Formula; System; Functional; Remark; Result
Ru(CH3CH)Cp(CO)2 adsorbed on Ru(0001); -; r2SCAN+rVV10//rev-vdW-DF2; "the same calculation in rev-vdW-DF2 missed its lab check; some starts fell apart, so it may be short-lived"; formation energy (against Ru(s), CH4(g), H2O(g) and H2(g)) 9.11 eV
Al(CH3)2 adspecies on the Al termination of Al3Ti(110); -; optB88-vdW//rev-vdW-DF2; "the same calculation in rev-vdW-DF2 missed its lab check; some starts fell apart, so it may be short-lived"; formation energy (against Al(s), CH4(g) and H2(g)) 0.34 eV
methylated amorphous SiO2 (a model of SiOCH), with 2.8 Si-CH3 and 1.4 OH per nm²; "reaction [CH3O3S]* + Ru(EtCp)2 → EtCp* + [CH3O3S]Ru(EtCp) (Ru(EtCp)2 = bis(ethylcyclopentadienyl)ruthenium) at a full inhibitor layer of methanesulfonic acid (bound by MeSO3H + OH* → CH3SO3* + H2O; 0.7 per nm²), 1.45 nm² cell"; optB88-vdW//r2SCAN+rVV10; "not checked against measurements; a higher saddle may lie on the way; from a constrained structure, not a true saddle; one patch of a glass that a learned potential made; the slab may have a lower form"; "transition-state energy (relative to the separated reactants) 3.04 eV; activation barrier (from the adsorbed state) 3.91 eV"
non-crystalline Ta2O5; one H2 molecule, one amorphous cell, at its Ta6O6 ring bottleneck, nearest atom 1.74 Å from the center in the gas-free matrix, minimum penetrant–matrix distance H–O 2.11 Å; r2SCAN on r2SCAN+rVV10 geometries; "not checked against measurements; a learned potential made the glass; bonds of the glass change"; "barrier to permeation (highest point of the easiest path through the glass, relative to the free gas) 1.51 eV; barrier to diffusion (highest point of the easiest path through the glass, relative to the lowest site) 1.57 eV"